{"compound": "cubic diamond (carbon)", "system": "Al–C defect pair (Al_C–C_i), charge 0, spin 1/2, about C1 symmetry, nucleus: C with 4 C at 1.48 to 1.60 Å, 2.16 Å from the atom with the most spin", "method": "r²SCAN on HSE06 geometries", "remark": "in a test radical the isotropic part was over 25% off the all-electron value", "carbon-13 contact hyperfine coupling [MHz]": 60.4, "¹³C anisotropic hyperfine parameter b (A∥ = a + 2b) [MHz]": 5.83}